Computed values

| Compound | Case | Functional | Remark | Result |
|---|---|---|---|---|
| a-InZnO (In:Zn = 1:3) | In atom (bonded to 6 O at 2.10 to 2.31 Å), pristine, quenched model 2 | r²SCAN | such values missed their lab check, which had only other elements; a learned potential made the glass | ¹¹⁵In C_Q 157 MHz; EFG asymmetry parameter η 0.86 |
| amorphous In-Ga-Zn-O (In:Ga:Zn = 2:1:2) | In atom (bonded to 5 O and 1 H; to 6 O without the defect; 2.31 Å from the defect) at an O vacancy holding one H (charge -1; as H on metal; the missing O was bonded to 2 In, 1 Ga and 1 Zn; nearest metals Zn at 1.9 Å, In at 2.0 Å, In at 2.5 Å, Ga at 2.6 Å and Zn at 3.2 Å) | r²SCAN | such values missed their lab check, which had only other elements; a learned potential made the glass; metals trap two of the electrons, and in HSE06 such forms are almost never as stable as charge +1 | ¹¹⁵In C_Q 200 MHz; EFG asymmetry parameter η 0.47 |
| InGaZnO₄ in the amorphous state | In atom (bonded to 4 O; 3.28 Å from the defect) at an O vacancy holding one H (charge -1; as H on metal; the missing O was bonded to 2 Ga and 1 Zn; nearest metals Zn at 1.6 Å, Ga at 1.8 Å, Ga at 1.9 Å, Zn at 3.2 Å and In at 3.3 Å) | r²SCAN | such values missed their lab check, which had only other elements; a learned potential made the glass; it may ionize in a larger cell; metals trap two of the electrons, and in HSE06 such forms are almost never as stable as charge +1 | ¹¹⁵In C_Q -223 MHz; EFG asymmetry parameter η 0.83 |
| amorphous In-Ga-Zn-O (In:Ga:Zn = 4:1:1) | In atom (bonded to 5 O at 2.10 to 2.29 Å), pristine, quenched model 4 | HSE06 on r2SCAN geometries | such values missed their lab check, which had only other elements; a learned potential made the glass | ¹¹⁵In C_Q 235 MHz |
| amorphous In-Ga-Zn oxide (In:Ga:Zn = 2:2:1) | In atom (bonded to 5 O at 2.09 to 2.21 Å), defect-free, quenched sample 2 | LAK on r2SCAN geometries | such values missed their lab check, which had only other elements; a learned potential made the glass | ¹¹⁵In C_Q -158 MHz |
| amorphous In-Ga-Zn-O (In:Ga:Zn = 3:2:1) | In atom (bonded to 4 O; to 5 O without the defect; 2.98 Å from the defect) at an O vacancy (charge 0; the missing O was bonded to 2 In, 1 Ga and 1 Zn; nearest metals Zn at 1.7 Å, Ga at 1.7 Å, In at 2.6 Å, In at 3.0 Å and In at 3.7 Å) | LAK on r2SCAN geometries | such values missed their lab check, which had only other elements; a learned potential made the glass | ¹¹⁵In C_Q -221 MHz |
| a-InGaO (In:Ga = 1:1) | In atom (bonded to 5 O and 1 H; to 6 O without the defect; 2.26 Å from the defect) at an O vacancy holding two H (charge +2; as one H on metal and a hydroxyl; the missing O was bonded to 2 In and 1 Ga; nearest metals Ga at 1.9 Å, In at 2.3 Å, In at 2.3 Å, Ga at 3.6 Å and In at 3.7 Å) | LAK on r2SCAN geometries | such values missed their lab check, which had only other elements; a learned potential made the glass | ¹¹⁵In C_Q -106 MHz |
| amorphous In-Ga-Zn-O (In:Ga:Zn = 5:1:6) | In atom (bonded to 7 O; 3.95 Å from the defect) at an O vacancy holding one H (charge -1; as H on metal; the missing O was bonded to 3 In; nearest metals In at 1.9 Å, In at 2.2 Å, In at 2.4 Å, In at 2.5 Å and Ga at 3.6 Å) | HSE06 on r2SCAN geometries | such values missed their lab check, which had only other elements; a learned potential made the glass; it may ionize in a larger cell; metals trap two of the electrons, and in HSE06 such forms are almost never as stable as charge +1; includes a lasting rearrangement of the glass | ¹¹⁵In C_Q -183 MHz |
| amorphous In-Ga oxide (In:Ga = 3:1) | In atom (neighbours O at 2.11, 2.14, 2.14, 2.23 and 2.25 Å; nearest metal In at 2.96 Å; 3.76 Å from the defect) at an O vacancy (charge +2; the missing O was bonded to 4 In and 1 Ga; nearest metals Ga at 2.2 Å, In at 2.2 Å, In at 2.4 Å, In at 2.5 Å and In at 2.6 Å) | HSE06 on r2SCAN geometries | such values missed their lab check, which had only other elements; a learned potential made the glass; includes a lasting rearrangement of the glass; the sign means little, as η is near 1 | ¹¹⁵In C_Q -215 MHz; EFG asymmetry parameter η 0.94 |
| a-InGaO (In:Ga = 1:2) | In atom (bonded to 5 O; 3.86 Å from the defect) at an O vacancy holding two H (charge +2; as one H on metal and a hydroxyl; the missing O was bonded to 4 Ga; nearest metals Ga at 1.8 Å, Ga at 2.0 Å, Ga at 2.2 Å, Ga at 2.2 Å and Ga at 3.3 Å) | HSE06 on r2SCAN geometries | such values missed their lab check, which had only other elements; a learned potential made the glass | ¹¹⁵In C_Q -244 MHz |
| amorphous In-Ga-Zn-O (In:Ga:Zn = 4:2:3) | In atom (bonded to 6 O at 2.08 to 2.39 Å), pristine, quenched model 3 | LAK on r2SCAN geometries | such values missed their lab check, which had only other elements; a learned potential made the glass | ¹¹⁵In C_Q -310 MHz |
| amorphous In-Ga-Zn-O (In:Ga:Zn = 3:1:2) | In atom (with a share of the trapped electrons; neighbours O at 2.10, 2.24 and 2.34 Å; nearest metal Zn at 2.96 Å; 3.68 Å from the defect) at interstitial H (charge -1; as a hydroxyl; nearest metals Zn at 2.4 Å, Zn at 2.4 Å, In at 2.6 Å, In at 2.7 Å and In at 2.9 Å) | HSE06 on r2SCAN geometries | such values missed their lab check, which had only other elements; a learned potential made the glass; the structure isn't a minimum in HSE06; it may ionize in a larger cell; metals trap two of the electrons, and in HSE06 such forms are almost never as stable as charge +1; includes a lasting rearrangement of the glass | ¹¹⁵In C_Q 319 MHz; EFG asymmetry parameter η 0.60 |